Within GGA-PBE, CdMg3Se2Te2 in Cmm2, orthorhombic is found to have a directionally averaged hole effective mass (harmonic mean) of 0.380 m0, a Hill shear modulus of 14.15 GPa, a polycrystalline Young's modulus (Hill) of 37.88 GPa, a maximum zone-centre vibrational frequency of the computational cell of 274.8 cm⁻¹, an isotropic Poisson ratio (VRH) of 0.339 and a polycrystalline longitudinal sound velocity of 3.809 km/s. A (001)-oriented slab of aluminum tantalate (AlTaO4) (slab thickness of about 10 Å) was studied in SCAN, where its electron affinity (EA) equals 3.73 eV. Within RPBE, TiIrO4 in Cmmm, orthorhombic is found to have a calculated Eg of 0.00 eV. In experiments on Co (Fm-3m), the mean surface energy is 2.282 J/m² (high temperature, near melting point). Within SevenNet-l3i5 (machine-learned potential), the face-centered cubic cobalt (111) surface (12.2 Å thick film) is found to have a surface formation energy of 1.88 J m-2.